DFT results

- VGeSi (Fdd2, #43), with the lattice vectors of MoGeSi: r2SCAN density of states within about 0.2 eV of the Fermi level 0.543 states/eV per atom
- rhenium telluride (ReTe2) (P63/mmc, #194): r2SCAN density of states within about 0.2 eV of the Fermi level 0.798 states/eV per atom
- CoTi (P-3m1), on the lattice of CoAl: PBE density of states within about 0.2 eV of the Fermi level 1.284 states/eV per atom, spin polarisation near the Fermi level -43.72 %, largest spin moment on one atom 1.814 μB
- TaPtSe2Te2 (P2/m): r2SCAN+rVV10 density of states within about 0.2 eV of the Fermi level 0.585 states/eV per atom
- NiAuIn (P63/mmc): PBEsol density of states within about 0.2 eV of the Fermi level 0.567 states/eV per atom
- intermetallic TiCo2Hg (Fm-3m, #225), with the lattice vectors of TiCo2Sn: PBE (remark: doubtful) density of states within about 0.2 eV of the Fermi level 0.418 states/eV per atom
- intermetallic MoNi (P4/mmm, #123): PBEsol density of states within about 0.2 eV of the Fermi level 1.055 states/eV per atom, spin polarisation near the Fermi level -8.01 %, largest spin moment on one atom 0.102 μB
- tantalum vanadium selenide (TaVSe5) (I4mm, #107): r2SCAN density of states within about 0.2 eV of the Fermi level 0.480 states/eV per atom, spin polarisation near the Fermi level 61.06 %, largest spin moment on one atom 1.263 μB
- V2TaCN2 (Amm2, #38): r2SCAN+rVV10 density of states within about 0.2 eV of the Fermi level 0.585 states/eV per atom
- hexagonal close-packed Nb: r2SCAN density of states within about 0.2 eV of the Fermi level 1.314 states/eV per atom, mean Fermi velocity 5.143 10⁵ m/s
- ZrVC2 (R-3m), -1.2% uniaxial strain along [11-20]: LDA density of states within about 0.2 eV of the Fermi level 0.418 states/eV per atom, mean Fermi velocity 4.193 10⁵ m/s, energy relative to the unstrained cell 2.142 meV/atom, uniaxial stress, positive in tension -5.523 GPa
- ordered InP0.25Sb0.75 (P3m1, #156), (0001) in-plane biaxial strain of +0.8%: vdW-DF2 density of states within about 0.2 eV of the Fermi level 0.095 states/eV per atom, energy relative to the unstrained cell 0.971 meV/atom, mean in-plane stress, positive in tension 0.501 GPa